Calculated properties

| crystal | case | method | remark | result |
|---|---|---|---|---|
| orthorhombic HfO2(100) on amorphous Al2O3 | O atom (bonded to 2 Al at 1.92 to 1.96 Å and 2 Hf at 2.03 to 2.75 Å; 0.1 Å into the orthorhombic HfO2 from the interface) in a stack | PBEsol ΔSCF on HSE06 geometries | atoms' shifts narrowly missed their lab check; one small model of the interface | O 1s XPS chemical shift referenced to the mean line in the interior of the orthorhombic HfO2 0.10 eV; initial-state part of the O 1s shift (relative to the mean line inside the orthorhombic HfO2) -0.22 eV; final-state (screening) part of the O 1s shift (relative to the mean line inside the orthorhombic HfO2) 0.32 eV |
| amorphous InGaZnO4 with 6.9 OH groups/nm² | O atom (in CH3O; bonded to C, and to Ga of the surface; accepting an H bond from O) of reacted MeOH (split into CH3O (on Ga) and H (on O)), θ = 0.86 nm⁻² | r²SCAN ΔSCF on r²SCAN+rVV10 geometries | not checked against measurements; one small patch, and a learned potential made the glass; the surface is metastable, as it has a lower form; other products may be lower | O 1s XPS chemical shift referenced to gaseous methanol (O bonded to H and C) -3.12 eV; initial-state part of the O 1s shift (relative to O bonded to H and C in gaseous MeOH) -0.73 eV; final-state (screening) part of the O 1s shift (relative to O bonded to H and C in gaseous MeOH) -2.39 eV |
| α-cristobalite SiO2(101) surface with 2.4 OSi(CH3)3 and 2.4 OH groups per nm² | O atom (in C3H6O2; bonded to H and C) of reacted EtCOOH (turned into C4H9O2 (with CH3 from the slab, on Si)), θ = 0.61 nm⁻² | HSE06 ΔSCF on r²SCAN+rVV10 geometries | not checked against measurements; one of several forms of this termination; other products may be lower | core-level O 1s binding-energy shift (relative to O bonded to H and C in gaseous EtCOOH) -2.40 eV |
| Ru(0001), with a quarter layer of O in hcp hollows (2×2) | O atom (bonded to O, and to Ru of the surface) of intact adsorbed O3, coverage 0.99 per nm² | r²SCAN ΔSCF on r²SCAN+rVV10 geometries | not checked against measurements; at best metastable, as a reacted form is lower | shift in the oxygen 1s binding energy with respect to oxygen bonded to oxygen in gaseous O3, once the adsorbate-free surface's work function is added -5.71 eV; initial-state term of ΔE_B(O 1s) relative to O bonded to O in gaseous O3 (adsorbate-free work function φ added to the surface E_B) -0.81 eV; ΔBE_final-state(O 1s) relative to O bonded to O in O3(g) after adding Φ of the adsorbate-free surface -4.90 eV |
| In-Ga-O in the amorphous phase (In:Ga at. ratio 1:1) | O atom (neighbours Ga at 1.88 Å (which has 5 O), Ga at 1.89 Å (4 O), In at 2.17 Å (5 O)), undefected host, quenched structure no. 1 | LAK ΔSCF on r²SCAN geometries | not checked against measurements; a learned potential made the glass | core-electron binding energy shift ΔCEBE of O 1s from the O mean in the defect-free film 0.00 eV |
| amorphous InGaZnO_x (In/Ga/Zn molar ratio 3/1/1) | O atom (of a hydroxyl; neighbours Zn at 1.97 Å (which has 4 O), Ga at 2.07 Å (5 O), Ga at 2.11 Å (5 O); H at 0.978 Å; 0.98 Å from the defect) at an O vacancy holding two H (charge +2; as one H on metal and a hydroxyl; the missing O was bonded to 1 In and 3 Zn; nearest metals In at 2.0 Å, Zn at 2.1 Å, Zn at 2.3 Å, Zn at 2.8 Å and Zn at 3.1 Å) | r²SCAN ΔSCF | a learned potential made the glass; without the cell's charged background, about 0.2 eV higher per unit of positive charge | core-electron binding energy shift ΔCEBE of O 1s from the O mean in the defect-free film 1.79 eV |
| amorphous InGaZnO_x (In/Ga/Zn molar ratio 1/4/1) | O atom (neighbours Ga at 1.86 Å (which has 5 O), Ga at 2.05 Å (5 O), In at 2.13 Å (5 O); 1.92 Å from the defect) at an O vacancy (charge +2; the missing O was bonded to 3 Ga; nearest metals Ga at 1.8 Å, Ga at 2.1 Å, Ga at 2.3 Å, In at 2.8 Å and Ga at 3.3 Å) | LAK ΔSCF on r²SCAN geometries | not checked against measurements; a learned potential made the glass; includes a lasting rearrangement of the glass; without the cell's charged background, about 0.2 eV higher per unit of positive charge | core-electron binding energy shift ΔCEBE of O 1s from the O mean in the defect-free film -0.13 eV |
| bixbyite In2O3 | point defect Cd(In), charge -1, on the In site with 6 O at 2.13 to 2.23 Å, atom: O with 3 In at 2.11 to 2.17 Å and 1 Cd at 2.35 Å, 2.3 Å from the defect | HSE06 ΔSCF on r²SCAN geometries | such values missed their lab check | O 1s binding energy shift with respect to the pristine bulk -0.67 eV |